Calculated properties

* MgCu2Sn (P63/mmc), Pb substituting for Sn, 1 in 6: GGA-PBEsol mean density of states in a window of roughly ±0.4 eV centred on E$_F$ 0.277 states/eV per atom
* VWN$_2$ (Imm2): r²SCAN mean density of states in a window of roughly ±0.4 eV centred on E$_F$ 0.472 states/eV per atom
* CsCd$_4$As$_3$ (R$\bar{3}$m), neutral Cs vacancy, 32 atoms/cell: GGA-PBEsol mean density of states in a window of roughly ±0.4 eV centred on E$_F$ 0.244 states/eV per atom
* ordered ZrVGe$_{0.5}$Si$_{0.5}$ (P4mm), neutral Ge vacancy, 24 atoms/cell: r2SCAN+rVV10 mean density of states in a window of roughly ±0.4 eV centred on E$_F$ 0.659 states/eV per atom
* HfZr$_2$Ti$_3$N$_6$ (Cm): GGA-PBEsol mean density of states in a window of roughly ±0.4 eV centred on E$_F$ 0.374 states/eV per atom
* cubic MoO$_3$, Nb atom occupying a Mo lattice site, 1/8 substitution: optB88-vdW (remark: doubtful) mean density of states in a window of roughly ±0.4 eV centred on E$_F$ 0.237 states/eV per atom
* ZrWN2 (P-6), Ti substituting for Zr (6-fold site), 16.7% Ti: r²SCAN mean density of states in a window of roughly ±0.4 eV centred on E$_F$ 0.152 states/eV per atom
* ordered Zr$_{0.5}$Ti$_{0.5}$Se$_2$ (P2/m), neutral Ti interstitial, 24 atoms/cell: PBE+D3(BJ) mean density of states in a window of roughly ±0.4 eV centred on E$_F$ 0.449 states/eV per atom
* CoNiSi$_4$ (R$\bar{3}$m): LDA mean density of states in a window of roughly ±0.4 eV centred on E$_F$ 0.179 states/eV per atom
* HfZrTiN$_3$ (P3m1), W atom occupying a Zr lattice site, 1/4 substitution: GGA-PBE mean density of states in a window of roughly ±0.4 eV centred on E$_F$ 0.352 states/eV per atom
* Zr$_4$Nb$_2$CN$_5$ (P2/m), near pair: rSCAN mean density of states in a window of roughly ±0.4 eV centred on E$_F$ 0.331 states/eV per atom
* ordered Hf$_{0.2}$Zr$_{0.8}$N (C2/m): r2SCAN+rVV10 mean density of states in a window of roughly ±0.4 eV centred on E$_F$ 0.314 states/eV per atom
* Sb$_2$Te$_3$ (Immm), neutral Te vacancy (site 1 of 4), 30 atoms/cell: LDA mean density of states in a window of roughly ±0.4 eV centred on E$_F$ 0.522 states/eV per atom
* ZrTaC$_2$ (R$\bar{3}$m), Hf atom occupying a Zr lattice site, 1/7 substitution: GGA-PBE mean density of states in a window of roughly ±0.4 eV centred on E$_F$ 0.280 states/eV per atom
* B2 ScAl (Pm-3m): GGA-PBEsol mean density of states in a window of roughly ±0.4 eV centred on E$_F$ 0.489 states/eV per atom, shear modulus (VRH average) 45.46 GPa, E$_{VRH}$ 115.1 GPa, elastic modulus C$_{11}$ 99.53 GPa, elastic modulus C$_{12}$ 73.12 GPa, elastic modulus C$_{44}$ 97.03 GPa
* NbTaSi2 (Pmm2), As substituting for Si (next to 2 Nb, 6 Si and 4 Ta), 25% As: WC mean density of states in a window of roughly ±0.4 eV centred on E$_F$ 0.494 states/eV per atom